Calculated properties

PBEsol run on γ-CuI [F-43m], (110) surface, 10.5 Å film finished: surface energy = 0.2 J/m2
r²SCAN+D3(BJ) run on HfSnS3Se [P3m1], neutral S vacancy (site 2 of 3), 24-atom supercell finished: mean outward shift of the defect site's first shell of neighbours = 0.069 Å, largest shift of a host atom = 0.069 Å
PBEsol run on stannite Cu2HgSnSe4, neutral interstitial Se, 32 atoms per supercell, pure elements as reference (remark: doubtful) finished: defect formation energy = 1.5 eV
LAK run on Sn2Ge5Si5 [P1], neutral antisite Si on the Sn sublattice (site 2 of 2), 36 atoms per supercell, pure elements as reference (remark: doubtful: it includes the strain energy of another functional's geometry) finished: defect formation energy = -0.8 eV
PBE run on delafossite CuInO2 [R-3m], (10-10) surface, 5.8 Å film (remark: doubtful) finished: shortest distance between two atoms = 1.761 Å
PBE run on Nb2CN [C2/m], (100) slab, slab thickness = 20.0 Å finished: mean distance to the nearest neighbour = 2.170 Å, distance between the film's outermost nuclei = 18.08 Å, shortest distance between two atoms = 2.034 Å
revPBE run on CuPt-ordered In2AsSb [R3m], (11-20) surface, 9.1 Å film finished: ionization energy = 4.7 eV
PBE run on Co-Fe compound CoFe [P-6m2], (11-20) slab, slab thickness = 8.7 Å finished: largest spin moment on one atom = 2.931 μB
HSE06@PBE run on Bi2Sb2STeSe4 [Pm] finished: calculated smallest direct gap = 0.524 eV
B3LYP run on cesium silver oxide (CsAgO) [I4/mmm] finished: calculated widest gap near the Fermi level = 3.173 eV, calculated gap between filled and empty levels = 3.173 eV
Stillinger-Weber (force field) run on Hg5Se2Te3 [R3m] (remark: without LO-TO splitting) finished: top optical phonon = 205 cm-1
PET-MAD-S 1.6 (machine-learned potential) run on HfZr4TaNbN7 [Cm] finished: volume = 12 Å³/atom
PBE run on Al4P2S3 [P-6m2] finished: volume = 19 Å³/atom
revPBE+D3(BJ) run on In2SeS [P3m1], sheet, 1 layer (remark: doubtful) finished: ionization energy = 6.1 eV
PBEsol run on Na2LiSbO4 [P-6m2], biaxially strained by -1% in the ordered crystal's own (0001) plane finished: lattice constant a = 3.566 Å, lattice constant c = 9.310 Å
LDA run on diiridium phosphide (Ir2P) [Fm-3m], (111) slab, slab thickness = 6.5 Å (remark: doubtful: it includes the strain energy of another functional's geometry) finished: surface energy = 2.6 J/m2
HSE06@PBE run on tungsten molybdenum oxide (WMoO6) [Pm], nanosheet, thickness 1 layer finished: calculated band gap = 2.8 eV
PBEsol run on GeSiO4 [C2] finished: mean distance from Si to its 4 nearest neighbours = 1.622 Å
MACE-MPA-0+D3(BJ) (machine-learned potential) run on zirconium nitride bromide (ZrNBr) [Pmmn], nanosheet, 3L finished: cleavage energy = 0.2 J/m2
SevenNet-l3i5 (machine-learned potential) run on MgZn2O3 [Cm], neutral O vacancy (site 2 of 6), 36-atom cell, from the pure elements finished: defect formation energy = 4.6 eV
r²SCAN run on Si5C3 [P-43m], neutral interstitial C, 32-atom supercell finished: largest shift of a host atom = 0.687 Å
PBE run on C49 TiSi2 [Cmcm], (001) surface, 5.3 Å film finished: work function = 4.4 eV; vs lab value: TiSi2 (Fddd): work function 3.95 eV
PET-OMAD-S (machine-learned potential) run on gray antimony (Sb), (0001) slab, slab thickness = 14.7 Å finished: surface energy = 0.3 J/m2
r²SCAN+D4 run on sodium silver indium sulfide (Na2AgIn3S6) [C2/m] finished: energy of formation = -1.0 eV/atom